First-principles data

DFT (LDA) gives rhombohedral HgNa2K2As2 (space group R-3m, #166) a ΔHf of -0.45 eV/atom. DFT-PBEsol gives orthorhombic WVTaSi6 (space group Fmm2, #42) a ΔHf of -0.49 eV/atom. PET-OMAD-S (machine-learned potential) gives monoclinic Cd2MgC3N6 (space group C2/m, #12) a ΔHf of -0.21 eV/atom. MS2 predicts that tetragonal Sr2TeF2 (space group I4/mmm, #139) (remark: doubtful: it includes the strain energy of another functional's geometry) has a ΔHf of -3.11 eV/atom. WC gives monoclinic InOF (space group P21/c, #14) (remark: doubtful: it includes the strain energy of another functional's geometry) a ΔHf of -2.04 eV/atom. optB88-vdW gives tetragonal Nb3B2 (space group P4/mbm, #127) (remark: doubtful: it includes the strain energy of another functional's geometry) a ΔHf of -0.65 eV/atom. rVV10 predicts that triclinic InHSe (space group P-1, #2) has a ΔHf of -0.30 eV/atom. RPA@r2SCAN predicts that Pt3Cd (space group Pm-3m) has a ΔHf of -0.24 eV/atom. rev-vdW-DF2 gives monoclinic InWO4 (space group P21/c, #14) (remark: doubtful: it includes the strain energy of another functional's geometry) a ΔHf of -1.98 eV/atom. hybrid DFT (HSE06) predicts that orthorhombic CoPSe (space group Pmn21, #31) (remark: doubtful: it includes the strain energy of another functional's geometry) has a ΔHf of -0.47 eV/atom. mBEEF gives cubic ordered PbGe0.25Sn0.75 (space group P-43m, #215) a ΔHf of 0.11 eV/atom. DFT-PBEsol predicts that monoclinic ZnAg2SiS2TeSe (space group Cm, #8) has a ΔHf of -0.32 eV/atom. DFT (r2SCAN) predicts that Rb2LiAsF6 (space group Fm-3m) has a ΔHf of -2.71 eV/atom. PBEsol+D3 gives orthorhombic Ga2BaO4 (space group Ama2, #40) a ΔHf of -2.36 eV/atom. AM05 gives monoclinic Zn2Ba3Sb4 (space group C2/m, #12) a ΔHf of -0.76 eV/atom. MACE-MPA-0 (machine-learned potential) predicts that orthorhombic LiPd2Ca2 (space group Immm, #71) has a ΔHf of -0.63 eV/atom. rev-vdW-DF2 gives cubic AlVNb6 (space group Pm-3, #200) (remark: doubtful: it includes the strain energy of another functional's geometry) a ΔHf of -0.08 eV/atom. hybrid DFT (HSE06) gives rhombohedral CdSnAg2Cl6 (space group R3, #146) a ΔHf of -0.91 eV/atom. r2SCAN+rVV10 predicts that In3B2P3As2 (space group Imm2) has a ΔHf of 0.02 eV/atom. DFT (LDA) gives orthorhombic GaSc4YN6 (space group Pmmm, #47) a ΔHf of -1.95 eV/atom. vdW-DF2 predicts that tetragonal AuPtTi (space group P4/nmm, #129) has a ΔHf of -0.68 eV/atom. DFT (r2SCAN) gives MgScAuCu (space group F-43m) a ΔHf of -0.51 eV/atom. PET-MAD-S 1.6 (machine-learned potential) predicts that cubic SnIrNb6 (space group Pm-3, #200) has a ΔHf of -0.31 eV/atom. MACE-MPA-0 (machine-learned potential) predicts that cubic Co4Ag3Si4 (space group I-43m, #217) has a ΔHf of -0.08 eV/atom.